Relaxed structures from a DFT study of Ba on Al's site in Al8SbAs7 (F-43m)

They can include metastable forms and reference structures, such as a clean host or a free molecule. Learned potentials proposed many of the starting structures, and made any amorphous part.

A periodic cell (Al31As28BaSb4, charge -1), relaxed in HSE06 with forces of up to 0.13 eV/Å left:
64
Lattice="0 11.485 0 -11.485 0 0 0 0 11.485" pbc="T T T"
As -5.775 0.045 0.033
As -8.672 8.626 0.043
As -2.897 2.768 0.108
As -11.416 5.758 0.085
Al -1.456 4.315 1.423
Al -7.199 10.059 1.424
Al -4.337 1.382 1.48
Al -10.012 1.499 1.486
Al -7.243 4.26 1.465
Al -10.031 7.178 1.479
Al -4.269 7.241 1.482
Al -1.511 9.992 1.484
As -5.764 2.844 2.823
As -11.462 8.627 2.835
As -8.633 0.003 2.866
As -2.877 0.01 2.866
As -0.026 2.879 2.866
As -8.631 5.738 2.859
As -2.888 5.75 2.865
As -5.769 8.624 2.858
Al -7.259 1.506 4.242
Al -4.373 4.284 4.247
Al -1.486 7.295 4.199
Al -4.256 10.023 4.216
Al -1.452 1.44 4.309
Al -10.022 4.257 4.251
Al -7.221 7.168 4.272
Al -10.076 10.058 4.302
As -5.951 5.572 5.528
As -2.73 8.805 5.565
As -11.469 0.035 5.724
Sb -5.768 0.006 5.726
As -8.672 2.842 5.735
As -2.904 2.893 5.726
Sb -0.046 5.762 5.734
As -8.635 8.621 5.725
Al -7.242 4.285 7.115
Al -1.422 10.106 7.115
Al -10.03 1.385 7.162
Al -4.272 1.492 7.224
Al -1.4 4.139 7.239
Al -10.015 7.239 7.226
Al -7.294 10.037 7.234
Ba -4.117 6.869 7.482
As -8.637 0.023 8.623
As -2.887 0.003 8.604
As -11.404 2.777 8.598
As -5.762 2.895 8.594
As -8.626 5.749 8.604
As -0.031 8.629 8.595
As -5.946 8.835 8.779
As -2.301 5.184 9.188
Al -7.189 1.45 10.049
Al -1.516 1.507 9.988
Al -10.08 4.32 10.041
Al -7.307 7.298 10.017
Al -10.013 9.995 9.991
Al -4.245 4.127 10.106
Al -4.375 10.12 10.082
Al -1.338 7.178 10.151
Sb -5.753 5.768 11.438
Sb -0.023 0.007 11.476
As -8.636 2.884 11.468
As -2.902 8.627 11.453

A periodic cell (Al31As28BaSb4, charge -1), relaxed in DD-RSH-CAM with forces of up to 0.25 eV/Å left:
64
Lattice="0 11.485 0 -11.485 0 0 0 0 11.485" pbc="T T T"
As -5.773 0.049 0.03
As -8.673 8.627 0.045
As -2.896 2.769 0.109
As -11.421 5.762 0.078
Al -1.454 4.318 1.422
Al -7.198 10.062 1.422
Al -4.334 1.38 1.482
Al -10.011 1.501 1.486
Al -7.242 4.263 1.462
Al -10.036 7.175 1.478
Al -4.266 7.242 1.481
Al -1.51 9.993 1.488
As -5.764 2.845 2.817
As -11.466 8.623 2.839
As -8.634 0.003 2.865
As -2.881 0.003 2.873
As -0.025 2.881 2.867
As -8.632 5.74 2.855
As -2.886 5.751 2.863
As -5.767 8.626 2.856
Al -7.259 1.509 4.239
Al -4.372 4.284 4.242
Al -1.495 7.296 4.208
Al -4.253 10.01 4.229
Al -1.451 1.438 4.308
Al -10.021 4.259 4.251
Al -7.223 7.172 4.267
Al -10.081 10.06 4.301
As -5.952 5.573 5.518
As -2.756 8.772 5.599
As -11.474 0.032 5.729
Sb -5.766 0.009 5.726
As -8.675 2.84 5.734
As -2.905 2.894 5.72
Sb -0.045 5.765 5.733
As -8.635 8.624 5.722
Al -7.244 4.285 7.111
Al -1.431 10.097 7.118
Al -10.034 1.384 7.165
Al -4.269 1.497 7.225
Al -1.403 4.141 7.232
Al -10.011 7.241 7.226
Al -7.296 10.04 7.232
Ba -4.094 6.83 7.515
As -8.636 0.026 8.621
As -2.887 0.006 8.603
As -11.406 2.782 8.596
As -5.762 2.9 8.592
As -8.622 5.751 8.603
As -0.028 8.631 8.594
As -5.94 8.838 8.772
As -2.283 5.174 9.198
Al -7.189 1.454 10.047
Al -1.516 1.51 9.986
Al -10.08 4.323 10.039
Al -7.307 7.304 10.014
Al -10.01 9.995 9.989
Al -4.241 4.127 10.104
Al -1.342 7.186 10.145
Al -4.372 10.123 10.08
Sb -5.752 5.771 11.433
Sb -0.022 0.007 11.475
As -8.635 2.887 11.466
As -2.902 8.632 11.452

A periodic cell (Al31As28BaSb4, atomic moments summing to 0.5 μB), relaxed in r2SCAN with forces of up to 0.20 eV/Å left:
64
Lattice="0 11.485 0 -11.485 0 0 0 0 11.485" pbc="T T T"
Sb -11.476 0.005 0.001
As -5.752 0.061 0.007
As -8.652 8.644 0.042
As -2.832 2.772 0.119
As -11.416 5.744 0.053
Al -7.182 10.095 1.413
Al -4.326 1.384 1.478
Al -9.99 1.526 1.481
Al -7.218 4.29 1.451
Al -1.424 4.33 1.456
Al -10.06 7.212 1.458
Al -4.245 7.273 1.477
Al -1.504 10.018 1.5
As -5.747 2.862 2.807
As -8.643 5.765 2.814
As -5.743 8.664 2.839
As -8.624 0.024 2.855
As -2.88 0.012 2.891
As -0.002 2.89 2.876
As -2.868 5.78 2.858
As 0.001 8.64 2.858
Al -7.246 1.523 4.222
Al -9.996 4.278 4.239
Al -4.348 4.309 4.213
Al -7.252 7.248 4.208
Al -1.521 7.323 4.245
Al -1.445 1.457 4.305
Al -4.224 9.995 4.264
Al -10.082 10.094 4.289
As -6.056 5.549 5.393
Sb -5.743 0.039 5.712
As -0.019 0.027 5.727
As -8.678 2.835 5.725
As -2.892 2.934 5.725
Sb -0.014 5.793 5.719
As -8.63 8.669 5.706
As -2.867 8.661 5.725
Al -7.265 4.289 7.094
Al -1.459 10.072 7.112
Al -10.063 1.399 7.155
Al -4.247 1.519 7.215
Al -1.352 4.155 7.209
Al -9.985 7.272 7.212
Al -7.294 10.089 7.208
Ba -4.315 6.578 7.559
As -2.871 0.025 8.591
As -8.632 0.071 8.613
As -11.397 2.816 8.639
As -5.726 2.937 8.576
As -8.593 5.785 8.588
As -11.477 8.662 8.582
As -5.916 8.871 8.717
As -2.265 5.245 9.18
Al -7.163 1.48 10.034
Al -1.488 1.484 9.991
Al -10.012 4.342 10.04
Al -7.281 7.349 9.992
Al -9.976 10.018 9.981
Al -4.215 4.106 10.148
Al -4.352 10.139 10.052
Al -1.294 7.264 10.158
Sb -5.723 5.802 11.418
As -2.885 8.662 11.449
As -8.599 2.901 11.466
